Calculated properties

| crystal | symmetry | system | functional | remark | result |
|---|---|---|---|---|---|
| rhombohedral Cs4BeAsP | R3m, no. 160 | - | DFT-r2SCAN | - | formation energy -0.5 eV per atom |
| orthorhombic BaCu3InS4 | Ama2, no. 40 | Ga_In, 1-in-4 replacement | DFT-PBEsol | - | substitutional energy -0.4 eV |
| SrNb2O6 | P21/c | Se substituting for O (site 5 of 6), 1 in 24 | MS1 | doubtful: it includes the strain energy of another functional's geometry | substitutional energy 4.8 eV |
| Zr5O8 | R-3m | - | BLYP | - | average DOS within approximately ±0.4 eV of the Fermi level 0.226 states/eV per atom |
| AlB2-type HfB2 | P6/mmm, no. 191 | Re_Hf, 1-in-8 replacement | DFT-PBEsol | - | average DOS within approximately ±0.4 eV of the Fermi level 0.186 states/eV per atom |
| Zr4CoPd | P4/mcc | (101) surface, 8.2 Å film | SG4 | - | workfunction 3.4 eV |
| tetragonal HgSb2 | I4_1/amd, no. 141 | - | r²SCAN+SOC | doubtful: it includes the strain energy of another functional's geometry | formation energy 0.1 eV per atom |
| La2STe2 | Cmc21 | Sb substituting for Te (10-fold site), 1 in 12 | DFT-r2SCAN | - | substitutional energy 2.1 eV |
| hexagonal Ca5Ir3O12 | P-62m, no. 189 | Co_Ir, 1-in-6 replacement | DFT (LDA) | - | average DOS within approximately ±0.4 eV of the Fermi level 0.643 states/eV per atom; spin polarization P close to the Fermi level -7.87 %; total spin moment per cell 2.457 μ_B; highest spin magnetic moment among all atomic sites 2.007 μ_B |
| hexagonal Nb | P6_3/mmc, no. 194 | - | DFT-HSE06 | - | average DOS within approximately ±0.4 eV of the Fermi level 0.619 states/eV per atom |
| ZrAuIn | P63mc | - | DFT-r2SCAN | - | unit-cell parameter a 4.592 angstrom; lattice constant c 6.924 angstrom; density ρ 10.59 g/cc; mean nearest-neighbour (NN) spacing 2.785 angstrom; minimum atomic pair distance r_min 2.733 angstrom |
| D023 MgAg3 | I4/mmm | (100) surface, 10.2 Å film | DFT-PBEsol | - | surface energy σ 1.1 J/m2 |
| orthorhombic Hf3Ru2NiGa2Al | Amm2, no. 38 | - | DFT-r2SCAN | - | reflectivity at 589 nm 52.72 %; index of refraction at 589 nm 3.417; optical extinction coefficient at a wavelength of 589 nm 3.065; index of refraction at 193 nm 1.514; optical extinction coefficient at a wavelength of 193 nm 2.475 |
| AlNbCN | P3m1 | (11-20) surface, 6.4 Å film | DFT-r2SCAN | - | surface energy σ 1.6 J/m2 |
| monoclinic K6Fe2O5 | Cm, no. 8 | S_O (site 2 of 3), 1-in-10 replacement | DFT-PBEsol | - | total spin moment per cell 0.000 μ_B; highest spin magnetic moment among all atomic sites 2.988 μ_B |
| SrLa2SnO6 | P21/c | Al substituting for Sn, 1 in 4 | MACE-MPA-0 (machine-learned potential) | - | substitutional energy -2.3 eV |
| (10-10)-oriented hexagonal ScZrIn surface | P6_3/mmc, no. 194 | 4.3 Å slab | DFT-PBEsol | doubtful: the cells may differ in a second way, such as a distortion that only some of them made, so their differences needn't come from the stated change | average DOS within approximately ±0.2 eV of the Fermi level 1.683 states/eV per atom |
| Ag3In | P63/mmc | (10-10) surface, 10.2 Å film | PBEsol+D3(BJ) | doubtful: it includes the strain energy of another functional's geometry | surface energy σ 1.4 J/m2 |
| rhombohedral K8Na3Tl13 | R-3m, no. 166 | Cs_K (12-fold site), 1-in-8 replacement | r²SCAN+SOC | - | average DOS within approximately ±0.4 eV of the Fermi level 0.334 states/eV per atom |
| (11-20)-oriented rhombohedral In5N2PAs2 surface | R3m, no. 160 | 5.9 Å slab | DFT-r2SCAN | - | computed minimum vertical band gap 0.707 eV |
| monoclinic KGaCr2O8 | C2/m, no. 12 | neutral K_i, 36-atom simulation cell | DFT-PBEsol | doubtful: differences from other cells or methods may come from unequal k-meshes, smearings or other settings | highest spin magnetic moment among all atomic sites 0.158 μ_B |
| zinc-blende BP | - | Te_B, 1-in-27 replacement | r²SCAN+rVV10 | doubtful: the moment doesn't fit the electron count, so bands are partly filled on this k-mesh | total spin moment per cell 0.774 μ_B; highest spin magnetic moment among all atomic sites 0.065 μ_B |
| orthorhombic SrLu2O4 | Fddd, no. 70 | - | DFT-r2SCAN | - | unit-cell parameter a 9.625 angstrom; lattice parameter b 9.626 angstrom; lattice constant c 9.640 angstrom |
| (11-20)-oriented hexagonal Mo3Ru2Ni surface | P-6m2, no. 187 | 8.2 Å slab | r²SCAN+rVV10 | - | surface energy σ 3.0 J/m2 |
| (110)-oriented tetragonal TaRh2Ga surface | P4/mmm, no. 123 | 6.1 Å slab | DFT-HSE06 | - | workfunction 4.5 eV |
| monoclinic Cu2CdGeS3Te | Cm, no. 8 | - | r²SCAN+D3(BJ)+SOC | - | computed widest gap in the density of states around E_F 0.487 eV; computed gap between the highest occupied and lowest unoccupied levels 0.487 eV |
| tetragonal CoIn6 | P4/mmm, no. 123 | Pb_In (site 2 of 3), 1-in-24 replacement | DFT-r2SCAN | - | unit-cell parameter a 4.449 angstrom; lattice constant c 8.247 angstrom; average of the 12 shortest interatomic distances from the doping site 3.371 angstrom; relative variation of the volume per atom 0.950 % |
| cubic Ni3In7 | Im-3m, no. 229 | neutral Va_In (7-fold site), 40-atom simulation cell | r²SCAN+rVV10 | - | average DOS within approximately ±0.4 eV of the Fermi level 0.342 states/eV per atom |
| (100)-oriented orthorhombic InAu2Sb surface | Pmmn, no. 59 | 8.8 Å slab | r²SCAN+rVV10 | - | average DOS within approximately ±0.2 eV of the Fermi level 0.309 states/eV per atom |
| hexagonal Ba5Ga5Sn | P-6m2, no. 187 | As_Sn, 1-in-4 replacement | DFT-PBEsol | - | substitutional energy -0.7 eV |
| (100)-oriented tetragonal GeSc2Te4 surface | I-4m2, no. 119 | 8.7 Å slab | rSCAN | - | ionization potential (IP) 4.9 eV |
| Sr2Ni4Ga3Sn | C222 | Cu substituting for Ni (site 2 of 3), 1 in 12 | DFT-PBEsol | - | average DOS within approximately ±0.4 eV of the Fermi level 0.578 states/eV per atom |